DFT results

At the DFT-r2SCAN level, oxygen vacancy in TiN(001)/m-HfO2(010)/TiN(001) stack with oxygen content raised by 3.7 atoms per nm² (3-fold Hf-coordinated site in m-HfO2, 9.2 Å from the electrode's outermost plane at interface 2, 9.4×10¹³ cm⁻²) (remark: one site in one model) shows a charge state at the electrode's Fermi level of 2 e, a number of Bader electrons that the electrode gains from the defect of 1.12 and a shortest distance across the vacancy, Hf-Hf of 3.67 Å.